DFT results

Formula & Space group & Theory & Result \\
\hline
β-diniobium nitride & - & DFT (r2SCAN) & ρλ figure of merit along the worst transport axis 17.7 ×10⁻¹⁶ Ω m² \\
H1 Ni1 Si1 Th1 & P3m1, #156 & DFT (r2SCAN) & ρλ figure of merit along the worst transport axis 23.6 ×10⁻¹⁶ Ω m² \\
Gd1 O6 Pa2 & Immm, #71 & DFT (r2SCAN) & ρλ figure of merit along the worst transport axis 100 ×10⁻¹⁶ Ω m²; current spin polarization -100 % \\
Ag2 In1 Mg6 & Immm, #71 & DFT (r2SCAN) & ρλ figure of merit along the worst transport axis 20.2 ×10⁻¹⁶ Ω m² \\
Ba2 Cu1 Si1 & Amm2, #38 & DFT (r2SCAN) & ρλ figure of merit along the worst transport axis 63.9 ×10⁻¹⁶ Ω m² \\
Ni5 P2 & P6_3cm, #185 & DFT (r2SCAN) & ρλ figure of merit along the worst transport axis 40.7 ×10⁻¹⁶ Ω m² \\
Al1 Ti6 Zn5 & Cmmm, #65 & DFT (r2SCAN) & ρλ figure of merit along the worst transport axis 20.9 ×10⁻¹⁶ Ω m² \\
Al1 Ga6 & P4/mmm, #123 & DFT (r2SCAN) & ρλ figure of merit along the worst transport axis 9.28 ×10⁻¹⁶ Ω m² \\
Au6 Sr1 Zn6 & Immm, #71 & DFT (r2SCAN) & ρλ figure of merit along the worst transport axis 16.3 ×10⁻¹⁶ Ω m² \\
Co3 La8 & R-3, #148 & DFT (r2SCAN) & ρλ figure of merit along the worst transport axis 36.2 ×10⁻¹⁶ Ω m²; current spin polarization -8 % \\
Ca3 Co2 Cu2 P4 & P-3m1, #164 & DFT (r2SCAN) & ρλ figure of merit along the worst transport axis 289 ×10⁻¹⁶ Ω m² \\
La1 Pd6 Si4 & P-6m2, #187 & DFT (r2SCAN) & ρλ figure of merit along the worst transport axis 24.4 ×10⁻¹⁶ Ω m² \\
PrNi2Si2 & I4/mmm & DFT (r2SCAN) & ρλ figure of merit along the worst transport axis 12.1 ×10⁻¹⁶ Ω m² \\
Ag1 La2 Pt1 & P4/mmm, #123 & DFT (r2SCAN) & ρλ figure of merit along the worst transport axis 11.1 ×10⁻¹⁶ Ω m² \\
PdAg2Zn3 & P4/mmm & DFT (r2SCAN) & ρλ figure of merit along the worst transport axis 9.94 ×10⁻¹⁶ Ω m² \\
La2Rh2Sb & Immm & DFT (r2SCAN) & ρλ figure of merit along the worst transport axis 41.8 ×10⁻¹⁶ Ω m² \\